Simulation summary

Compound	Symmetry	System	Method	Result
ScVTa₂O₈	P2, #3	-3% biaxial strain parallel to (001)	PBEsol	D(E) averaged from about 0.4 eV below to about 0.4 eV above E_F 0.296 states/eV per atom; degree of spin polarisation around E_F 99.87 %; largest atomic spin magnetic moment 1.718 Bohr magnetons; strain energy E_s 22.67 meV atom⁻¹; mean in-plane stress (negative in compression) -10.80 GPa
Pt₅NiSi₆	C2/m, #12	fixed Co₅NiSi₆ cell	BEEF-vdW	D(E) averaged from about 0.4 eV below to about 0.4 eV above E_F 0.234 states/eV per atom
orthorhombic SrMoO₃	-	-1.6% biaxial strain parallel to (001)	LDA	D(E) averaged from about 0.4 eV below to about 0.4 eV above E_F 0.377 states/eV per atom
Sc3As2Se	C2/m	C2/m order	HSE06	D(E) averaged from about 0.4 eV below to about 0.4 eV above E_F 0.265 states/eV per atom